When monoclinic K₂IrBr₆ (space group C2/m) is calculated with DFT-PBEsol, the heat of formation is -1.1 eV atom⁻¹.
When monoclinic ordered Y₂HfAs₀.₅P₂.₅ (space group C2/m) is calculated with PET-OMat-S (machine-learned potential), the heat of formation is -1.5 eV atom⁻¹.